Calculated properties

Li3Y2TiS6 in C2/m was studied in r²SCAN, where its shortest Ti–S bond length equals 2.50 Å, its shortest Li–S bond length equals 2.62 Å and its shortest Y–S bond length equals 2.71 Å.

AuPdV in I4mm was studied in r²SCAN, where its shortest V–Pd bond length equals 2.69 Å and its shortest V–Au bond length equals 2.79 Å.

Am2CsCl8 in C2/m was studied in r2SCAN+rVV10, where its shortest Am–Cl bond length equals 2.75 Å and its shortest Cs–Cl bond length equals 3.45 Å.

W8Ta in I4/mmm was studied in r²SCAN, where its shortest W–W bond length equals 2.71 Å and its shortest Ta–W bond length equals 2.78 Å.